Computed values

Cd2InSbO6 (R3)
functional: r²SCAN
electron effective mass m*: 0.19 m_e

BiAs3S2Te4 (R3m, #160)
functional: TASK
electron effective mass m*: 0.16 m_e

InYSTe (R3m, #160)
functional: WC
remark: doubtful
electron effective mass m*: 0.69 m_e

SrSn2Se3 (strontium tin selenide) (P-3m1, #164)
functional: r²SCAN
electron effective mass m*: 0.20 m_e

La3BiS3 (lanthanum bismuth sulfide) (C2/m, #12)
functional: r²SCAN
electron effective mass m*: 0.49 m_e

Ga3InS4Te2 (Cm, #8)
functional: LDA
electron effective mass m*: 0.21 m_e

Na3CdH5 (I4/mcm)
functional: r²SCAN
electron effective mass m*: 0.60 m_e

Rb-K-Au-Bi compound RbKAuBi (Ama2, #40)
functional: r²SCAN+D3(BJ)-ATM
electron effective mass m*: 0.29 m_e

MgCdH2O2F2 (Pm)
functional: mTASK
electron effective mass m*: 0.54 m_e

RbZnInBr6 (rubidium zinc indium bromide) (P312, #149)
functional: r²SCAN+D3(BJ)-ATM
electron effective mass m*: 0.60 m_e

Ge6SiO8 (F-43m, #216)
functional: WC
electron effective mass m*: 0.55 m_e

RbScSe2 (rubidium scandium selenide) (R-3m, #166)
functional: LDA (VWN)
electron effective mass m*: 0.65 m_e